First-principles data

We ran HSE06@PBE on a neutral Se vacancy (next to 3 Sb) in GeBiSbSe4 (R3m) (28-atom cell) and found that its calculated widest DOS gap near the Fermi level EF is 0.568 eV and its calculated energy separation between the highest filled and lowest empty states is 0.568 eV.